First-principles data

Crystal	Space group	Case	Theory	Remark	ΔE_sub [eV]
Sr2ZnO3	C2/c	Ga at the Zn position, 1-in-4 replacement	BEEF-vdW	doubtful: it includes the strain energy of another functional's geometry	0.71
TaTi3C4	Pm-3m	Ge at the C position (next to 2 Ta and 4 Ti), 1-in-16 replacement	HSE06	doubtful	4.40
monoclinic digallium triselenide	-	Cl at the Se position (site 2 of 3), 1-in-30 replacement	r²SCAN+D3(BJ)+SOC	doubtful: it includes the strain energy of another functional's geometry	1.09
AuCoS2	P2/c	Pb at the Au position, 1-in-8 replacement	PET-MAD-S 1.6+D3(BJ) (machine-learned potential)	-	-0.20
HfSnS2Te2	P3m1	Cl at the Te position (site 4 of 4), 1-in-12 replacement	HSE06+D3(BJ)	doubtful: it includes the strain energy of another functional's geometry	-1.03
Cd3Zn4S3Te4	R3m	Se at the S position (site 2 of 3), 1-in-9 replacement	WC	doubtful: it includes the strain energy of another functional's geometry	0.17
titanium aluminide (TiAl)	P3m1	Ta at the Ti position (site 1 of 5), 1-in-20 replacement	PBEsol	-	0.35
monoclinic As2Se3	P21/c	Ga substituting for As (site 1 of 2), 1 in 16	rVV10	-	-0.29
BaSrHfZrO6	P2_1	Rb at the Ba position, 1-in-4 replacement	HSE06	doubtful: it includes the strain energy of another functional's geometry	5.60
ScGaAl4N6	P3m1	O at the N position (site 2 of 6), 1-in-24 replacement	PBEsol	-	-0.91
stannite Cu2ZnSiTe4	I-42m	Sc substituting for Zn, 1 in 5	PBEsol	doubtful	-0.72
RbGaCr2O8	C2/m	K at the Rb position, 1-in-4 replacement	r²SCAN+rVV10	doubtful: it includes the strain energy of another functional's geometry	0.11
CdHg3SeTe3	Amm2	Bi at the Hg position (next to 1 Se and 3 Te), 1-in-12 replacement	MACE-MPA-0 (machine-learned potential)	-	0.70
Cu4Sn3Bi	Pmm2	Sb substituting for Bi, 1 in 4	LDA	doubtful: it includes the strain energy of another functional's geometry	-0.32
SrIn6Ga2	P4/mmm	Zn at the Ga position, 1-in-8 replacement	r2SCAN	-	0.04
ordered Sn0.375Ge0.375Si0.25	Pm	In at the Sn position (next to 3 Ge and 1 Sn), 1-in-12 replacement	PBEsol	-	0.33